Calculated properties

interstitial oxygen near the interface between amorphous HfO2 and the underlying amorphous SiO2, 2.2 Å into the amorphous SiO2 from interface 2, bonded to 1 O + 1 Si at charge 0, bonded to 1 Hf + 1 Si at charge -2; HSE06 (remark: one site in one model; a metastable level; includes a wider rearrangement of the stack; the defect moves or rebonds away from this site; not converged with the cell's size; this method missed its lab check); Fermi level above the amorphous HfO2 VBM at which charge states 0 and -1 have equal formation energy: 1.82 eV; EC − Et (0/-1, a-HfO2): 3.73 eV; Fermi level above the amorphous SiO2 VBM at which charge states 0 and -1 have equal formation energy: 2.31 eV; EC − Et (0/-1, a-SiO2): 5.16 eV; Fermi level above the amorphous HfO2 VBM at which charge states -1 and -2 have equal formation energy: 1.09 eV; EC − Et (-1/-2, a-HfO2): 4.47 eV
TiO2 with a rutile-type crystal structure, (001) thin film with 25% of the strain needed to lattice-match SnO2, P42/mnm structure, referred to ideal rutile axes a ≤ b; LDA (remark: the same calculation in PBEsol on the r2SCAN+rVV10 structure missed its lab check); ε∞ along a: 7.33; ε∞ along b: 7.33; electronic (ion-clamped) permittivity along c: 8.94